| crystal | space group | lab value | theory | remark | formation energy from the elements [eV per atom] |
|---|---|---|---|---|---|
| ordered Sn0.25Ge0.75S0.5Se0.5 | Imm2, orthorhombic | - | rev-vdW-DF2 | - | -0.3 |
| NbRuMo2 | Fm-3m, cubic | - | PBE | - | 0.1 |
| RuCoAg2 | Fm-3m | - | SevenNet-l3i5 (machine-learned potential) | - | 0.7 |
| ordered CuGa0.5In0.5O2 | P-3m1, trigonal | - | WC | doubtful: it includes the strain energy of another functional's geometry | -1.2 |
| TlCrSi2O6 | C222, orthorhombic | - | PBE+U | - | -2.4 |
| Ca4Cl5F3 | P-43m, cubic | - | PET-MAD-S 1.6 (machine-learned potential) | - | -3.1 |
| ordered MgS0.25Se0.25Te0.5 | Cm, monoclinic | - | PET-OMat-S (machine-learned potential) | - | -1.1 |
| rock-salt SnSe | Fm-3m, cubic | SnSe (Pnma): formation enthalpy -91 kJ/mol | PET-MAD-S 1.6 (machine-learned potential) | doubtful: it includes the strain energy of another functional's geometry | -0.4 |